Calculated properties

B2GP-PLYP-D3(BJ)//ωB97X-D3(BJ) predicts that the gas-phase dissociative ionization e⁻ + allyl → CH2CHCH⁺ (rearranged) + H + 2 e⁻ (parent molecule: allyl radical) (remark: not checked against measurements) has a thermochemical threshold energy at 0 K of 11.88 eV.

r²SCAN predicts that Ga-site Co in zinc-blende GaAs (F4̄3m) (ground-state configuration in each charge state) has an isotropic principal value of the elastic dipole (positive if it expands the crystal) (charge -1, Fermi level at the valence band top) of -2.1 eV.

r²SCAN predicts that Nb-site V at the energy barrier top for 1/2[11̄1] shear on (110) in Nb (Im3̄m) has a magnetic moment of V (on the site nearest the fault plane) of 1.30 μB and a magnetic moment of V (far from the fault) of 1.56 μB.

HSE06 predicts that the H interstitial at the interface of coherently strained Si₀.₅Ge₀.₅ on Si(001) (6.8 Å into the Si from interface 1, bonded to 2 Si at charge +1, bonded to 1 Si at charge -1) (remark: one site in one model; a metastable level; this method missed its lab check; includes rebonding) has a vertical level above valence band of Si0.5Ge0.5 (charge -1 to 0) of -0.19 eV, a relaxation energy after the vertical transition (charge -1 to 0) of 0.31 eV and a mass-weighted displacement ΔQ between the charge states (0/-1) of 5.1 amu^½ Å.